DFT results

Q: What does the study of doping limits (r2SCAN, against HSE06's band edges) give for γ-MnP$_{4}$?
A: The n-type doping limit below the conduction-band bottom is -0.32 eV and the p-type doping limit above the valence-band top is -0.48 eV.

Task: estimate the the study of doping limits (r2SCAN+rVV10, against HSE06's band edges) result for KNa3Ga4Te6 in C2/m.
Answer: n-type doping limit below the conduction-band bottom 0.42 eV and p-type doping limit above the valence-band top -0.44 eV

Q: What does the study of doping limits (r2SCAN+rVV10, against HSE06's band edges) give for ScSI in Pmmn, #59?
A: The n-type doping limit below the conduction-band bottom is -0.27 eV and the p-type doping limit above the valence-band top is -0.04 eV.

Q: What does the study of doping limits (r2SCAN, against HSE06's band edges) give for Li$_{2}$ZrN$_{2}$ in P-3m1, #164?
A: The n-type doping limit below the conduction-band bottom is 0.01 eV.